{"compound": "rhodium", "space_group": "Fm-3m", "system": "cleavage along a (111) plane doped with Co at Rh sites, 4.0 Co per nm² or 1 per 4 primitive cells of the plane, neutral cell, cut between atomic planes 2.19 Å apart", "method": "r2SCAN", "remark": "this method missed its lab check; r2SCAN probably overstates the clean faces' magnetism", "relaxed ΔW_sep per Co atom (bulk-to-surface E_seg, negative if embrittling) [eV]": -0.08, "relative change in relaxed cleavage energy compared with the pristine crystal [%]": -1.1}